First-principles data

An O atom (bonded to 2 In and 1 Ga; 3.03 Å from the defect) at interstitial H (charge +1; as a hydroxyl; nearest metals Ga at 2.3 Å, In at 2.6 Å, Ga at 2.6 Å, Zn at 2.7 Å and Ga at 2.9 Å) in InGaZnO4 in the amorphous phase was studied in HSE06 on r2SCAN geometries (remark: such values missed their lab check; a learned potential made the glass), where its C_Q(¹⁷O) equals 4.26 MHz.